{"compound": "amorphous In-Ga mixed oxide with a molar In-to-Ga ratio of 1:2", "system": "O atom (neighbours Ga at 1.84 Å (which has 5 O), Ga at 1.94 Å (5 O), Ga at 2.16 Å (4 O); 2.45 Å from the defect) at an O vacancy holding two H (charge 0; as two H on metals; the missing O was bonded to 3 Ga; nearest metals Ga at 1.9 Å, Ga at 2.3 Å, Ga at 2.7 Å, Ga at 3.0 Å and Ga at 3.3 Å)", "method": "HSE06 ΔSCF on r2SCAN geometries", "remark": "not checked against measurements; a learned potential made the glass; includes a lasting rearrangement of the glass", "E_B(O 1s) − ⟨E_B(O 1s, defect-free film)⟩ [eV]": -0.41}
{"compound": "amorphous In-Zn mixed oxide with a molar In-to-Zn ratio of 2:1", "system": "O atom (neighbours Zn at 1.98 Å (which has 4 O), In at 2.16 Å (6 O), In at 2.19 Å (6 O), In at 2.30 Å (6 O)), defect-free, melt-quenched sample 6", "method": "LAK ΔSCF on r2SCAN geometries", "remark": "not checked against measurements; a learned potential made the glass", "E_B(O 1s) − ⟨E_B(O 1s, defect-free film)⟩ [eV]": -0.07}
{"compound": "gaseous NiI2", "system": "name: nickel diiodide", "method": "r2SCAN-D4//ωB97X-D3(BJ)", "remark": "not checked against measurements; this method's vertical and adiabatic electronic energies are in an impossible order, so at least one is poor", "ionization energy without geometry relaxation [eV]": 9.12}
{"compound": "vapor-phase conversion of Ti(CH3)Cl3 and SiCl4 into TiCl4 and SiCl3CH3 by exchange of ligands", "method": "transition-state theory with Eckart tunneling on ωB97M-V//ωB97X-D3(BJ)", "remark": "not checked against measurements", "log10 of the fraction of collisions leading to reaction at 100 °C (high-pressure limit)": -28.1, "log10 of the fraction of collisions leading to reaction at 200 °C (high-pressure limit)": -23.6, "log10 of the fraction of collisions leading to reaction at 300 °C (high-pressure limit)": -20.6, "log10 of the fraction of collisions leading to reaction at 400 °C (high-pressure limit)": -18.5}
{"compound": "monoclinic ZrO2", "space_group": "P21/c", "system": "Al on Zr's site next to C on O's site, in its lowest form at each charge", "method": "DD-r2SCAN", "remark": "not checked against measurements", "defect relaxation volume in charge state +2 at E_F = E_VBM [Å³]": 0.1, "Ω_rel for q = +2 with E_F at the conduction-band minimum [Å³]": 0.7}
{"compound": "CH3CCHC(CH3)O(ads) → CH3CCHCCH3(ads) + O(ads) on Al-terminated Ni2Al3(10-11)", "method": "r2SCAN+rVV10//rev-vdW-DF2", "remark": "not checked against measurements", "reaction energy E_rxn, non-interacting separate adsorbates [eV]": -1.59}
{"compound": "silicon nitride wet-etch step in which water, aided by H2SO4, cleaves the Si-N bond of the model cluster Si(NHSiH3)2(OH)-NHSiH3 in aqueous solution", "system": "explicit solvation by 3 extra waters, 1 molar etchant in preassociated form, associative channel", "method": "r2SCAN-D4/SMD//B3LYP-D4", "remark": "this method missed its lab check", "Gibbs energy change ΔG for forming the prereaction complex from the separated reactants at 25 °C [kJ/mol]": 7.7}
{"compound": "bare InAs(110)", "system": "etch step COF2(g) → COF (on 1 As) + F (on 1 In) (COF2 breaking its C-F bond), 1.57 nm² cell", "method": "HSE06-D3(BJ)//r2SCAN+rVV10", "remark": "not checked against measurements; a higher saddle may lie on the way; the path starts from an adduct; the saddle covers only a later part of the step; the saddle covers only part of the step", "E_a,rev [eV]": 1.08}
{"compound": "amorphous In2O3", "system": "O atom (bonded to 3 In; 3.31 Å from the defect) (the lower in shift of 2 such) at interstitial H (charge +1; as a hydroxyl; nearest metals In at 2.7 Å, In at 2.7 Å, In at 2.7 Å, In at 3.2 Å and In at 3.8 Å)", "method": "r2SCAN", "remark": "not checked against measurements; a learned potential made the glass; the structure isn't a minimum in HSE06; without the cell's charged background, about 0.2 eV higher per unit of positive charge; with the core hole its sign may differ", "initial-state chemical shift of the O 1s binding energy from its mean in the defect-free film [eV]": -0.32, "initial-state O 1s core-level binding energy shift relative to the same atom in the defect-free structure [eV]": -0.02}
{"compound": "diamond cubic Si", "space_group": "Fd-3m, no. 227", "system": "Te_{Si}-Te_{Si}, most stable geometry for each charge state", "method": "HSE06", "P_min (q = 0), lowest principal value of the elastic dipole tensor P_ij (P > 0 for expansion) [eV]": 13.4, "intermediate eigenvalue of the elastic dipole tensor in charge state 0 (positive for lattice expansion) [eV]": 13.4, "largest eigenvalue of the defect force-dipole tensor at charge 0 (positive when the defect expands the lattice) [eV]": 13.7}
{"compound": "isolated ZnO(110) slab of 10 cation planes built from the B1 (Fm-3m) phase", "system": "double-sided adsorption, 3 H2O per side per (2×2) cell of 51 Å²", "method": "PBEsol on r2SCAN+rVV10 geometries", "remark": "not checked against measurements", "energy with respect to bulk wurtzite (P63mc) and gas-phase H2O at 0 K [meV per cation]": 220.6, "energy of the crystal that it was cut from relative to the bulk wurtzite (P63mc) phase [meV per cation]": 226.5}
{"compound": "OH-terminated α-cristobalite SiO2(101) with 4.9 single Si-OH groups per nm²", "system": "gain peak (mostly the O-H stretch of weakly hydrogen-bonded OH bonded to Si; the lower in wavenumber of 2 such) in the infrared difference spectrum (after less before, reacting groups only, field normal to the surface, 20 cm-1 line width) of the step Hf-O-H* + AlMe3 → Hf-O-AlMe2* + CH4 (earlier: HfCl4 binds at O-H and loses Cl as HCl, then H2O replaces the grafted group's Cl with OH, releasing HCl (three times)), cell area 1.6 nm²", "method": "r2SCAN+rVV10", "remark": "not checked against measurements; the product may have lower forms", "height-matched single-line IR intensity gained per simulation cell [km/mol]": 140}
{"compound": "hydroxylated α-Al2O3(1-102) slab with a terminal OH density of 4.1 nm⁻² and a bridging OH density of 4.1 nm⁻²", "system": "etch step *Al + *OH + HCl(g) + H2O(g) → *Al-Cl + H2O(g) + H2O(g) (HCl turning OH into H2O, with H2O as the proton's relay), 1.22 nm² surface cell", "method": "rev-vdW-DF2//r2SCAN+rVV10", "remark": "not checked against measurements; the path is probably at a poor site", "ΔE_rxn with reactants and products at infinite separation [eV]": 0.01, "ΔE (separated reactants → adsorbed products) [eV]": -2.03}
{"compound": "2H-WS2 (P63/mmc) with V on 3.12% of the W sites (5.7×10²⁰ cm⁻³)", "system": "bulk layered crystal, periodic array of neutral dopants, at the undoped r2SCAN+rVV10 lattice, no spin-orbit coupling", "method": "r2SCAN on r2SCAN+rVV10 geometries", "remark": "not checked against measurements", "rms hole–defect scattering matrix element of the dopant multiplied by supercell volume Ω, for q = 0.57 Å⁻¹ at 0.52 eV from the valence band maximum [eV Å³]": 94}
{"compound": "gas-phase abstraction reaction of O atoms with Nb(CH3O)5 to give Nb(CH3O)4(HCHO) and OH", "method": "ωB97X-D3(BJ)", "Hirshfeld stockholder charge on the first product's niobium atom [e]": 1.00, "d(O–H) of the new bond in the second product [Å]": 0.98, "BO_Mayer(O–H) of the new bond in product 2": 0.99, "Hirshfeld atomic charge of O in the second reaction product [e]": -0.17}
{"compound": "ZB GaAs", "system": "O_{i}, charge -2, Td symmetry, atom: the defect's O, with 4 Ga as neighbours", "method": "r2SCAN", "Einstein frequency along the stiffest axis (all other atoms fixed) [cm^-1]": 379, "second-highest vibrational wavenumber from the single-atom partial Hessian (all other atoms frozen) [cm^-1]": 378, "Einstein-oscillator wavenumber ν̃_E for one atom vibrating along its axis of smallest force constant in an otherwise rigid lattice [cm^-1]": 377}
{"compound": "amorphous Ga-Zn oxide (Ga:Zn = 5:1)", "system": "Ga atom (bonded to 4 O; 3.91 Å from the defect) at an O vacancy (charge 0; the missing O was bonded to 3 Ga; nearest metals Ga at 1.6 Å, Ga at 1.7 Å, Ga at 2.1 Å, Zn at 2.8 Å and Ga at 3.0 Å)", "method": "LAK on r2SCAN geometries", "remark": "such values missed their lab check; a learned potential made the glass", "NQCC C_Q for Ga-71 [MHz]": 14.7}
{"compound": "amorphous In-Ga mixed oxide with a molar In-to-Ga ratio of 1:1", "system": "O atom (of a hydroxyl; neighbours Ga at 2.15 Å (which has 5 O), In at 2.16 Å (5 O), In at 2.35 Å (6 O); H at 0.979 Å; 0.98 Å from the defect) at interstitial H (charge +1; as a hydroxyl; nearest metals Ga at 2.5 Å, In at 2.6 Å, In at 2.9 Å, Ga at 3.1 Å and Ga at 3.2 Å)", "method": "HSE06 ΔSCF on r2SCAN geometries", "remark": "a learned potential made the glass; without the cell's charged background, about 0.2 eV higher per unit of positive charge", "E_B(O 1s) − ⟨E_B(O 1s, defect-free film)⟩ [eV]": 1.35}
{"compound": "HfSiO4", "space_group": "I41/amd", "system": "Ce on Hf's site", "method": "r2SCAN with HSE06 band edges", "remark": "may be too deep; not checked against measurements", "ZPL energy for hole capture by the -1 charge state [eV]": 4.10, "lattice reorganization energy λ (h⁺ capture, initial q = -1) [eV]": 0.95, "mean phonon energy E_ph for capture of a hole by the -1 charge state [meV]": 88, "HR factor S, lower limit (h⁺ capture, charge state -1)": 10.8, "ΔE_b (classical, nonradiative hole capture, q = -1) [eV]": 2.60, "luminescence band width at 300 K for capture of a hole by the defect with charge -1 [eV]": 0.70}
{"compound": "HfZrO4", "space_group": "Pc", "system": "F on O's site next to La on Zr's site, polar orthorhombic phase, Hf and Zr in alternate (001) planes, charge -1, spin 1/2, on the O site with 1 Hf and 2 Zr at a mean 2.11 Å, about C1 symmetry, nucleus: O with 2 Hf at 2.13 to 2.19 Å and 2 Zr at 2.14 to 2.17 Å, 2.17 Å from the atom with the most spin", "method": "r2SCAN on HSE06 geometries", "remark": "this charge is never the stable one", "¹⁷O quadrupole coupling constant [MHz]": -0.90, "spin density integrated over the atom's Voronoi cell [electrons]": 0.075}
{"compound": "TiSi2", "space_group": "P6_222, no. 180", "system": "C40-type structure, tensile axis [2-1-10], uniaxial stress state", "method": "r2SCAN", "min. phonon freq. (12.5% tensile strain, small-supercell q-points, excl. Γ acoustic modes, imaginary if < 0) [THz]": 1.57}
{"compound": "Mo3Si", "space_group": "Pm-3n, no. 223", "system": "C_{i}, lowest-energy site, C coordinated by 1 Si and 1 Mo, C from CH4 with H2 as by-product", "method": "r2SCAN", "remark": "not checked against measurements", "solution energy without ZPE correction [eV]": 4.95, "ZPE-corrected solution energy [eV]": 4.38}
{"compound": "4H-SiC", "space_group": "P63mc", "system": "B on C's site next to Be on Si's site, 4H polytype, charge -1, on the C site with 4 Si at 1.89 Å and the Si site with 4 C at 1.89 to 1.90 Å, atom: B with 3 Si at 1.92 Å and 1 Be at 2.49 Å, part of the defect", "method": "r2SCAN", "B Bader charge q (ground state) [e]": -1.88}
{"compound": "bare Cu(111)", "system": "C atom (bonded to 3 H and N; one of 8 alike) of intact adsorbed Sn(NMe2)4, coverage 0.67 per nm²", "method": "RPBE ΔSCF on r2SCAN+rVV10 geometries", "remark": "not checked against measurements; partly dissociated, with a bond stretched by over 18%; at best metastable, as a reacted form is lower; a charge-transfer final state, so the main line may lie higher", "Fermi-referenced carbon 1s binding energy plus the adsorbate-free surface's work function, minus the 1s binding energy of carbon bonded to 3 H and N in gaseous Sn(NMe2)4 [eV]": -1.06}